DFT results

Formula  Space group  System  Method  Bulk modulus [GPa]  observed
Hg3S2Se  Imm2  -  Stillinger-Weber (force field)  62  -
hexagonal tantalum monoarsenide  P-62m, #189  -  PET-MAD-S 1.6 (machine-learned potential)  125  -
hexagonal Hf4InAlC2  P-6m2, #187  -  PET-OMat-S (machine-learned potential)  132  -
Pb2SSe  R-3m  -  GGA-PBEsol  57  -
CdZnGa4O8  F-43m  -  MACE-MPA-0 (machine-learned potential)  158  -
cubic Mo4AlSe8  F-43m, #216  -  MACE-MPA-0 (machine-learned potential)  83  -
wurtzite SiGe  P63mc, #186  -  LDA  86  -
monoclinic MnZn2O3  Cm, #8  -  rigid-ion Morse (force field)  127  -
cubic rubidium hydride  Fm-3m, #225  same cell size and shape as KH  MACE-MPA-0 (machine-learned potential)  26  RbH (8-coordinate, Pm-3m): bulk modulus 18.4 GPa (high-pressure phase)
tetragonal CdSiSb2  P4/mmm, #123  -  GGA-PBE  38  -
rhombohedral sodium metaniobate  R3c, #161  -  GGA-PBEsol  116  NaNbO3 (Pbcm): bulk modulus 157.5 GPa (298 K)
trigonal LiAgCl2  P3m1, #156  -  PET-OMat-S (machine-learned potential)  24  -